{"compound": "AlN", "space_group": "P63mc", "system": "ordered alloy with Sb on 1 of 8 N sites, wurtzite structure, neutral Al8N7Sb cell of symmetry P3m1, in shear on (10-10) along [-12-10], other stresses relaxed", "method": "HSE06 on r²SCAN geometries", "remark": "on a coarse k-mesh that may miss the band edges", "band gap (from the highest filled to the lowest empty level, so zero if the guest adds carriers, at r2SCAN's highest stress) [eV]": 2.03}